Computed values

## pair of neutral C and Os atoms in vacuum, energies in the center-of-mass system, collision at zero impact parameter, lowest state found
scalar-relativistic Hartree-Fock results
remark: not checked against measurements; lacks spin-orbit coupling, which matters here
turning-point distance for a collision energy of 1 eV: 1.381 Å
turning-point distance for a collision energy of 3 eV: 1.321 Å
turning-point distance for a collision energy of 10 eV: 1.203 Å
turning-point distance for a collision energy of 30 eV: 1.046 Å
turning-point distance for a collision energy of 100 eV: 0.842 Å

## pair of neutral Ge and Ba atoms in vacuum, energies in the center-of-mass system, collision at zero impact parameter, lowest state found
scalar-relativistic Hartree-Fock results
remark: not checked against measurements
turning-point distance for a collision energy of 1000 eV: 0.669 Å
turning-point distance for a collision energy of 3000 eV: 0.4722 Å

## an isolated pair of neutral O and Sb atoms, lowest electronic state found, head-on collision, by centre-of-mass energy
scalar-relativistic ωB97M-V results
remark: not checked against measurements
turning-point distance for a collision energy of 1 eV: 1.449 Å
turning-point distance for a collision energy of 3 eV: 1.405 Å
turning-point distance for a collision energy of 10 eV: 1.301 Å
turning-point distance for a collision energy of 30 eV: 1.148 Å
turning-point distance for a collision energy of 100 eV: 0.919 Å
turning-point distance for a collision energy of 300 eV: 0.684 Å

## pair of neutral Br and Cs atoms in vacuum, energies in the center-of-mass system, collision at zero impact parameter, lowest state found
scalar-relativistic ωB97M-V results
remark: not checked against measurements
turning-point distance for a collision energy of 1 eV: 2.173 Å
turning-point distance for a collision energy of 3 eV: 2.080 Å
turning-point distance for a collision energy of 10 eV: 1.870 Å
turning-point distance for a collision energy of 30 eV: 1.583 Å
turning-point distance for a collision energy of 100 eV: 1.246 Å
turning-point distance for a collision energy of 300 eV: 0.950 Å

## an isolated pair of neutral S and Au atoms, lowest electronic state found, head-on collision, by centre-of-mass energy
scalar-relativistic LDA results
remark: not checked against measurements
turning-point distance for a collision energy of 1000 eV: 0.597 Å
turning-point distance for a collision energy of 3000 eV: 0.4199 Å

## an isolated pair of neutral Ne and Na atoms, lowest electronic state found, head-on collision, by centre-of-mass energy
scalar-relativistic LDA results
remark: not checked against measurements
turning-point distance for a collision energy of 1 eV: 1.706 Å
turning-point distance for a collision energy of 3 eV: 1.484 Å
turning-point distance for a collision energy of 10 eV: 1.244 Å
turning-point distance for a collision energy of 30 eV: 1.025 Å
turning-point distance for a collision energy of 100 eV: 0.737 Å
turning-point distance for a collision energy of 300 eV: 0.4957 Å

## pair of neutral Nb and Re atoms in vacuum, energies in the center-of-mass system, collision at zero impact parameter, lowest state found
scalar-relativistic PBE0 results
remark: not checked against measurements
turning-point distance for a collision energy of 300 eV: 0.939 Å
turning-point distance for a collision energy of 1000 eV: 0.710 Å
turning-point distance for a collision energy of 3000 eV: 0.522 Å

## pair of neutral Ne and Y atoms in vacuum, energies in the center-of-mass system, collision at zero impact parameter, lowest state found
scalar-relativistic ωB97M-V results
remark: not checked against measurements
turning-point distance for a collision energy of 1 eV: 2.072 Å
turning-point distance for a collision energy of 3 eV: 1.773 Å
turning-point distance for a collision energy of 10 eV: 1.482 Å
turning-point distance for a collision energy of 30 eV: 1.210 Å
turning-point distance for a collision energy of 100 eV: 0.908 Å
turning-point distance for a collision energy of 300 eV: 0.683 Å